First-principles data

Compound; Symmetry; Case; Functional; Remark; Vacuum work function [eV]
ordered Al₀.₅In₀.₂₅Ga₀.₂₅Te₀.₇₅Se₀.₂₅; Immm, orthorhombic; (010) surface plane, film 11.7 angstroms in thickness; PBEsol; -; 4.2
TiAl2; Cmmm; (100) surface, 5.9 Å film; PBEsol; -; 4.2
IrCo₂Ni; Pmmm, orthorhombic; (110) surface plane, film 4.2 angstroms in thickness; revPBE; not the ground state; 5.0
tungsten phosphide; P6̄m2, hexagonal; (112̄0) surface plane, film 8.0 angstroms in thickness; PBEsol; -; 4.7